Calculated properties

Within DFT-PBE, Mo₂N₃W (Cmc2₁) (constrained to the Mo₂CrN₃ lattice) is found to have an electronic density of states near the Fermi level (within about 0.4 eV) of 0.404 states/eV per atom.
Within DFT (LDA), AsPd₃ (I4̄) is found to have an electronic density of states near the Fermi level (within about 0.4 eV) of 0.416 states/eV per atom.
GePt₈Si₃ (Pm) (constrained to the Ni₈GeSi₃ lattice) was studied in DFT-r2SCAN, where its electronic density of states near the Fermi level (within about 0.4 eV) equals 0.259 states/eV per atom.
Within DFT-r2SCAN, CNNb₂ (C2/m) (+3% uniaxial strain parallel to [100]) is found to have an electronic density of states near the Fermi level (within about 0.4 eV) of 0.332 states/eV per atom, a total energy per atom referenced to zero strain of 13.67 meV atom⁻¹ and a uniaxial stress (tension positive) of 12.54 GPa.
CoFeCr4S8 (F-43m) was studied in DFT-PBEsol (remark: not the ground state; doubtful), where its electronic density of states near the Fermi level (within about 0.4 eV) equals 0.609 states/eV per atom, its spin polarization near EF equals 4.75 % and its largest local magnetic moment (spin contribution) equals 2.631 Bohr magnetons.
O₈Ru₂TiW (P2/m) (-1.5% uniaxial strain parallel to [001]) was studied in DFT-PBEsol, where its electronic density of states near the Fermi level (within about 0.4 eV) equals 0.524 states/eV per atom, its total energy per atom referenced to zero strain equals 0.995 meV atom⁻¹ and its uniaxial stress (tension positive) equals -1.806 GPa.
Within DFT-PBEsol, NbO₈TiW₂ (P2/m) ((010) plane strained biaxially by +3%) is found to have an electronic density of states near the Fermi level (within about 0.4 eV) of 0.461 states/eV per atom, a total energy per atom referenced to zero strain of 28.39 meV atom⁻¹ and an avg. in-plane stress (+ = tension) of 13.62 GPa.
Within WC, Fe₉Ga₂Ge (I4/mmm) is found to have an electronic density of states near the Fermi level (within about 0.4 eV) of 0.946 states/eV per atom, a spin polarization near EF of -30.75 % and a largest local magnetic moment (spin contribution) of 2.473 Bohr magnetons.
Within DFT-PBEsol, PtNi7Ge2Si6 (Pm) (+2.4% biaxial strain in the (010) plane) is found to have an electronic density of states near the Fermi level (within about 0.4 eV) of 0.314 states/eV per atom, a total energy per atom referenced to zero strain of 8.349 meV atom⁻¹ and an avg. in-plane stress (+ = tension) of 3.710 GPa.
Within SCAN, Hf3WO8 (Cmmm) (remark: doubtful) is found to have an electronic density of states near the Fermi level (within about 0.4 eV) of 0.496 states/eV per atom.
Fe₆Ge₄Li (R3̄m) was studied in DFT-PBEsol (remark: doubtful: the average over energy may be far from the value at the Fermi level itself, and can even change the other way), where its electronic density of states near the Fermi level (within about 0.4 eV) equals 0.756 states/eV per atom and its spin polarization near EF equals -51.03 %.
Mo₂ReS₈W (P3m1) (strained +3% in shear between [11̄00] and [112̄0]) was studied in DFT-PBE, where its electronic density of states near the Fermi level (within about 0.4 eV) equals 0.255 states/eV per atom.